First-principles data

Crystal & Symmetry & Theory & Result \\
\hline
Bi$_2$FeO$_8$Pd$_3$ & P-1 & r2SCAN+U & root-mean-square displacement of Bi along one axis at 298 K 0.082 angstrom; root-mean-square displacement of Fe along one axis at 298 K 0.075 angstrom; root-mean-square displacement of Pd along one axis at 298 K 0.064 angstrom; root-mean-square displacement of O along one axis at 298 K 0.079 angstrom \\
double perovskite Ba2MgWO6 & Fm-3m & DFT-r2SCAN & root-mean-square displacement of Ba along one axis at 298 K 0.074 angstrom; root-mean-square displacement of Mg along one axis at 298 K 0.072 angstrom; root-mean-square displacement of W along one axis at 298 K 0.053 angstrom; root-mean-square displacement of O along one axis at 298 K 0.080 angstrom \\
Ba$_2$IrNiO$_6$ & Fm-3m & r2SCAN+U & root-mean-square displacement of Ba along one axis at 298 K 0.073 angstrom; root-mean-square displacement of Ni along one axis at 298 K 0.068 angstrom; root-mean-square displacement of Ir along one axis at 298 K 0.052 angstrom; root-mean-square displacement of O along one axis at 298 K 0.084 angstrom \\
LiO$_{12}$P$_4$Sm & C2/c & DFT-r2SCAN & root-mean-square displacement of Li along one axis at 298 K 0.114 angstrom; root-mean-square displacement of Sm along one axis at 298 K 0.074 angstrom; root-mean-square displacement of P along one axis at 298 K 0.076 angstrom; root-mean-square displacement of O along one axis at 298 K 0.101 angstrom \\
AlMg$_3$Pt$_2$ & Fd-3m & DFT-r2SCAN & root-mean-square displacement of Mg along one axis at 298 K 0.091 angstrom; root-mean-square displacement of Pt along one axis at 298 K 0.075 angstrom; root-mean-square displacement of Al along one axis at 298 K 0.080 angstrom \\
Rh$_2$Se$_4$Zn & Fd-3m & DFT-r2SCAN & root-mean-square displacement of Zn along one axis at 298 K 0.096 angstrom; root-mean-square displacement of Rh along one axis at 298 K 0.068 angstrom; root-mean-square displacement of Se along one axis at 298 K 0.076 angstrom \\
LiMnO$_4$ & Cmcm & DFT-r2SCAN & root-mean-square displacement of Li along one axis at 298 K 0.142 angstrom; root-mean-square displacement of Mn along one axis at 298 K 0.098 angstrom; root-mean-square displacement of O along one axis at 298 K 0.127 angstrom \\
AgIrS$_2$ & P2$_1$/m & DFT-r2SCAN & root-mean-square displacement of Ag along one axis at 298 K 0.168 angstrom; root-mean-square displacement of Ir along one axis at 298 K 0.062 angstrom; root-mean-square displacement of S along one axis at 298 K 0.072 angstrom \\
MgO$_{12}$V$_3$Y$_4$ & P-1 & r2SCAN+U & root-mean-square displacement of Y along one axis at 298 K 0.068 angstrom; root-mean-square displacement of Mg along one axis at 298 K 0.067 angstrom; root-mean-square displacement of V along one axis at 298 K 0.057 angstrom; root-mean-square displacement of O along one axis at 298 K 0.074 angstrom \\
CuFO$_3$Sb & P-1 & DFT-r2SCAN & root-mean-square displacement of Cu along one axis at 298 K 0.088 angstrom; root-mean-square displacement of Sb along one axis at 298 K 0.070 angstrom; root-mean-square displacement of O along one axis at 298 K 0.094 angstrom; root-mean-square displacement of F along one axis at 298 K 0.102 angstrom \\
LaRhTe & F-43m & r2SCAN+rVV10 & root-mean-square displacement of La along one axis at 298 K 0.081 angstrom; root-mean-square displacement of Rh along one axis at 298 K 0.122 angstrom; root-mean-square displacement of Te along one axis at 298 K 0.084 angstrom \\
Mg$_2$SSe & I-42d & DFT-r2SCAN & root-mean-square displacement of Mg along one axis at 298 K 0.116 angstrom; root-mean-square displacement of Se along one axis at 298 K 0.109 angstrom; root-mean-square displacement of S along one axis at 298 K 0.107 angstrom \\
Co$_5$Ga$_3$ & Cmmm & DFT-r2SCAN & root-mean-square displacement of Co along one axis at 298 K 0.069 angstrom; root-mean-square displacement of Ga along one axis at 298 K 0.067 angstrom \\
Cd$_2$H$_2$O$_6$S & C2/c & DFT-r2SCAN & root-mean-square displacement of Cd along one axis at 298 K 0.104 angstrom; root-mean-square displacement of H along one axis at 298 K 0.170 angstrom; root-mean-square displacement of S along one axis at 298 K 0.098 angstrom; root-mean-square displacement of O along one axis at 298 K 0.125 angstrom \\
Ga$_3$Ti$_2$ & P4/m & DFT-r2SCAN & root-mean-square displacement of Ti along one axis at 298 K 0.068 angstrom; root-mean-square displacement of Ga along one axis at 298 K 0.077 angstrom \\
omega-Zr & - & DFT-r2SCAN & root-mean-square displacement of Zr along one axis at 298 K 0.082 angstrom \\